Within GGA-PBE, AlNb (I4_1/amd, no. 141) is found to have a DOS near EF (about ±0.2 eV) of 0.571 states/eV per atom, a ⟨vF⟩ of 4.289 10⁵ m/s, a direction-averaged Drude plasma frequency of 4.197 eV, an intraband plasma energy for polarisation parallel to the basal plane of 3.567 eV, a Drude ħω_p (c-axis component) of 5.233 eV and a direction-averaged ρλ of 13.30 10⁻¹⁶ Ω m².